With r2SCAN+rVV10, we obtain for As4O5Cl2 (P21/c) a calculated density of 3.49 g cm⁻³, a formation energy with respect to competing phases of 44 meV atom⁻¹ and a cohesion energy of 3.81 eV per atom.
With r2SCAN, we obtain for Ba3GaO5 (Pnma) a calculated density of 5.86 g cm⁻³, a formation energy with respect to competing phases of 98 meV atom⁻¹, a cohesion energy of 5.05 eV per atom and an electronic DOS g(E_F) of 0.18 per eV per atom.